Simulation summary

Task: estimate the DFT (LDA) result for a Br_O center (3-fold site) in wolframite-type ZnWO₄ (substitution level 1/16).
Answer: net magnetic moment of the simulation cell (spin only) 1 μB and largest single-site spin moment (m_max) 0.545 μB

Q: What does vdW-DF-cx give for a Zr_Sc center (site 1 of 2) in MgSc₂GeO₆ (R3) (substitution level 1/14) (remark: doubtful: the moment doesn't fit the electron count, so bands are partly filled on this k-mesh)?
A: The net magnetic moment of the simulation cell (spin only) is 0.766 μB and the largest single-site spin moment (m_max) is 0.374 μB.

Task: estimate the r²SCAN+D3(BJ) result for a Fᵢ⁰ center in NaGaGeO₄ (I4̄) (35 atoms per supercell).
Answer: net magnetic moment of the simulation cell (spin only) 1 μB and largest single-site spin moment (m_max) 0.627 μB

Q: What does DFT-PBEsol give for an Ag_Na center in potassium sodium osmium chloride (KNaOsCl₆) (P312) (substitution level 1/6)?
A: The net magnetic moment of the simulation cell (spin only) is 12 μB and the largest single-site spin moment (m_max) is 1.211 μB.